When Hf2SiN4 [Imma] is calculated with MACE-MPA-0 (machine-learned potential), the lowest zone-center optical phonon frequency (negative if imaginary) is 68.95 cm^-1.
When Ba2ZrTiSe6 [P-3m1] (at 3 GPa) is calculated with DFT-PBEsol, the mean density of states in a window of roughly ±0.2 eV centred on E<sub>F</sub> is 0.323 states/eV per atom.
When AgZn [R-3m] is calculated with DFT-PBE (remark: doubtful), the average Fermi velocity is 11.84 10⁵ m/s.
When In<sub>4</sub>GaP<sub>5</sub> [Imm2] (uniaxial strain ∥ [001]: +3%) is calculated with DFT-PBE, the CBM effective mass is 0.03 mₑ.
When B2 RuTa is calculated with DFT (r2SCAN), the mean density of states in a window of roughly ±0.2 eV centred on E<sub>F</sub> is 1.506 states/eV per atom and the average Fermi velocity is 3.454 10⁵ m/s.
When a freestanding sheet of WS<sub>2</sub> is calculated with HSE06@PBE, the calculated band gap is 2.49 eV.
When a freestanding sheet of Bi<sub>2</sub>Te<sub>3</sub> is calculated with DFT (r2SCAN), the CBM depth below vacuum is 4.40 eV.
We ran rev-vdW-DF2 on TiMoTe<sub>4</sub> [P-6m2] and found that its cell volume per atom is 26.1 Å3/atom.
We ran r²SCAN+rVV10 on RuCoAl<sub>2</sub> [P4/mmm] and found that its mean density of states in a window of roughly ±0.2 eV centred on E<sub>F</sub> is 0.440 states/eV per atom and its average Fermi velocity is 5.285 10⁵ m/s.
We ran HSE06@PBE on W<sub>2</sub>MoS<sub>4</sub>Se<sub>2</sub> [P3m1] (uniaxial strain ∥ [0001]: -1%) and found that its calculated band gap is 1.11 eV.
We ran BLYP on Ruddlesden-Popper Sr<sub>2</sub>ZrO<sub>4</sub> ((001)-plane biaxial strain: -3%) and found that its calculated min. direct gap is 3.600 eV.
We ran DFT-PBEsol on NaLiMn2O4 [P2] and found that its cell volume per atom is 9.9 Å3/atom.